Computed values

BiCaPd₃ [Imma, no. 74] by r²SCAN => DOS(EF) (with SOC) 0.35 per eV per atom
RuTa₂Ti [I4/mmm, no. 139] by r²SCAN => DOS(EF) (with SOC) 0.63 per eV per atom, cohesive energy including spin-orbit coupling 6.82 eV per atom